VBSe3 (space group No. 148); r²SCAN+rVV10; u_rms of V along c at 298 K: 0.108 Å; rms displacement of V perpendicular to c at 298 K: 0.085 Å; u_rms of B along c at 298 K: 0.101 Å; rms displacement of B perpendicular to c at 298 K: 0.090 Å; u_rms of Se along c at 298 K: 0.100 Å; rms displacement of Se perpendicular to c at 298 K: 0.084 Å
BaCoOS (space group No. 63); r2SCAN meta-GGA; rms displacement of Ba along the a axis at 298 K: 0.089 Å; RMS atomic displacement (Ba, b axis, 298 K): 0.095 Å; u_rms of Ba along c at 298 K: 0.092 Å; rms displacement of Co along the a axis at 298 K: 0.087 Å; RMS atomic displacement (Co, b axis, 298 K): 0.083 Å; u_rms of Co along c at 298 K: 0.084 Å
CsFeS2 (space group Immm); r²SCAN+rVV10; rms displacement of S along the a axis at 298 K: 0.131 Å; RMS atomic displacement (S, b axis, 298 K): 0.153 Å; u_rms of S along c at 298 K: 0.185 Å
Ba3Mn2ZrO9 (space group No. 194); r²SCAN+U; u_rms of O along c at 298 K: 0.078 Å; rms displacement of O perpendicular to c at 298 K: 0.079 Å
CsNH2SO3 (space group P21/c); r2SCAN meta-GGA; rms displacement of H along the a axis at 298 K: 0.205 Å; RMS atomic displacement (H, b axis, 298 K): 0.217 Å; u_rms of H along c at 298 K: 0.183 Å; rms displacement of S along the a axis at 298 K: 0.131 Å; RMS atomic displacement (S, b axis, 298 K): 0.137 Å; u_rms of S along c at 298 K: 0.141 Å
GaAl3O6 (space group P-1); r2SCAN meta-GGA; rms displacement of O along the a axis at 298 K: 0.066 Å; RMS atomic displacement (O, b axis, 298 K): 0.063 Å; u_rms of O along c at 298 K: 0.066 Å
FeScIrO6 (space group No. 163); r²SCAN+U; u_rms of O along c at 298 K: 0.075 Å; rms displacement of O perpendicular to c at 298 K: 0.071 Å
Sr2CaS3 (space group No. 71); r²SCAN+rVV10; rms displacement of Sr along the a axis at 298 K: 0.088 Å; RMS atomic displacement (Sr, b axis, 298 K): 0.087 Å; u_rms of Sr along c at 298 K: 0.089 Å; rms displacement of Ca along the a axis at 298 K: 0.093 Å; RMS atomic displacement (Ca, b axis, 298 K): 0.101 Å; u_rms of Ca along c at 298 K: 0.091 Å
YVO3 (space group No. 185); r²SCAN+U; u_rms of Y along c at 298 K: 0.066 Å; rms displacement of Y perpendicular to c at 298 K: 0.060 Å; u_rms of V along c at 298 K: 0.055 Å; rms displacement of V perpendicular to c at 298 K: 0.071 Å; u_rms of O along c at 298 K: 0.070 Å; rms displacement of O perpendicular to c at 298 K: 0.076 Å
NaPrO2 (space group I41/amd); r2SCAN meta-GGA; u_rms of Na along c at 298 K: 0.222 Å; rms displacement of Na perpendicular to c at 298 K: 0.095 Å; u_rms of Pr along c at 298 K: 0.076 Å; rms displacement of Pr perpendicular to c at 298 K: 0.071 Å; u_rms of O along c at 298 K: 0.099 Å; rms displacement of O perpendicular to c at 298 K: 0.087 Å
NiTi4(PO4)6 (space group R-3); r²SCAN+U; u_rms of Ni along c at 298 K: 0.068 Å; rms displacement of Ni perpendicular to c at 298 K: 0.085 Å; u_rms of Ti along c at 298 K: 0.066 Å; rms displacement of Ti perpendicular to c at 298 K: 0.066 Å; u_rms of P along c at 298 K: 0.073 Å; rms displacement of P perpendicular to c at 298 K: 0.063 Å
HfZrO4 (space group P21); r2SCAN meta-GGA; rms displacement of O along the a axis at 298 K: 0.069 Å; RMS atomic displacement (O, b axis, 298 K): 0.072 Å; u_rms of O along c at 298 K: 0.068 Å